Computed values

Task: estimate the PBEsol on HSE06 geometries result for the complex formed by C on the O site and the F interstitial in alpha-quartz O2Si (charge 0, spin 1/2, about C1 symmetry, nucleus: O with 2 Si at 1.61 to 1.62 Å, 3.47 Å from the atom with the most spin).
Answer: isotropic ¹⁷O hyperfine coupling a -2.17 MHz, axial ¹⁷O hyperfine coupling b (A∥ = a + 2b) -0.55 MHz, quadrupole coupling eQVzz/h of ¹⁷O -5.17 MHz and net spin on the atom (in its Voronoi cell) 0.006 electrons